Simulation summary

compound; system; method; remark; Ru 3d5/2 BE (vs. E_F, one-point calibration to experiment) [eV]; Ru 3d5/2 CLS relative to the substrate component [eV]
Ru(0001)-(2×2) with 0.25 ML of O in hcp sites; "surface Ru atom (bonded to H, O and 9 Ru; 1.1 Å below the adsorbate-free surface's top heavy atom; one of 2 alike) beside reacted B2H6 (split into B2H5 (on Ru) and H (on Ru)), adsorption density 0.99 nm⁻²"; RPBE ΔSCF on r2SCAN+rVV10 geometries; "its lab check passed, but had no case like this; other products may be lower"; 280.07; 0.07